{"formula": "P substituting for Si at the (211) twin boundary in C11b WSi2", "case": "substituting for Si 3.4 Å from the boundary plane, one solute atom per 0.85 nm²", "xc": "r²SCAN", "remark": "not checked against measurements", "segregation energy relative to a substitutional site in bulk WSi2 (negative = favorable segregation) [eV]": -0.16}
{"formula": "dissociation of gaseous GeHI⁺ into GeI and H⁺", "xc": "ωB97M-V//ωB97X-D3(BJ)", "remark": "not checked against measurements", "reaction energy for dissociation at 0 K [eV]": 7.25}
{"formula": "the Mo adatom on bcc Mo(321)", "case": "in a larger cell of 144 sites, ideal cut", "xc": "RPBE", "remark": "the same calculation in r2SCAN missed its lab check", "migration barrier along [-111] [eV]": 0.67, "migration barrier perpendicular to [-111] [eV]": 1.56}
{"formula": "Si", "case": "substitutional zinc atom neighboring a hydrogen interstitial, charge 0, spin 1/2, about C1 symmetry, nucleus: Zn with 1 H at 1.75 Å and 3 Si at 2.33 to 2.39 Å, part of the defect, 2.39 Å from the atom with the most spin", "xc": "PBEsol on HSE06 geometries", "remark": "probably depends on the cell's size; the isotropic part lacks core polarization", "⁶⁷Zn isotropic hyperfine interaction A_iso [MHz]": -5.68, "axial component (A∥ − A_iso)/2 of the ⁶⁷Zn hyperfine tensor [MHz]": 6.88}
{"formula": "free pair of neutral niobium and technetium atoms", "case": "lowest-lying electronic state obtained", "xc": "scalar-relativistic r²SCAN", "energy gap between the two lowest electronic configurations found at 0.7 Å [eV]": 0.03, "energy gap between the two lowest electronic configurations found at 0.8 Å [eV]": 0.44, "energy gap between the two lowest electronic configurations found at 0.9 Å [eV]": 0.87, "energy gap between the two lowest electronic configurations found at 1 Å [eV]": 0.85, "energy gap between the two lowest electronic configurations found at 1.1 Å [eV]": 0.72, "energy gap between the two lowest electronic configurations found at 1.2 Å [eV]": 0.62}
{"formula": "(213) TB in MnP-type NiSi", "xc": "r²SCAN", "remark": "not checked against measurements", "W_sep [J/m^2]": 3.03}
{"formula": "4H-SiC", "sg": "P63mc", "case": "Mn on Si's site, 4H polytype, charge +1, spin 1, on the hexagonal site of Si, about C3v symmetry, nucleus: C with 4 Si at 1.88 to 1.89 Å, 4.74 Å from the atom with the most spin, mean of 6 alike", "xc": "PBEsol on HSE06 geometries", "remark": "may be spin-contaminated", "¹³C Fermi contact term a [MHz]": 0.47, "dipolar ¹³C hyperfine coupling constant T (A∥ = a_iso + 2T) [MHz]": -0.16, "site spin magnetisation (Voronoi-cell integration) [electrons]": -0.006}
{"formula": "gaseous RhF(CO)2", "case": "name: dicarbonylfluororhodium", "xc": "r²SCAN-D4//ωB97X-D3(BJ)", "remark": "not checked against measurements", "ionization energy without geometry relaxation [eV]": 9.64, "IE_ad [eV]": 9.58, "VEA [eV]": 1.60, "adiabatic electron affinity Eea [eV]": 2.11, "anion VDE [eV]": 2.60}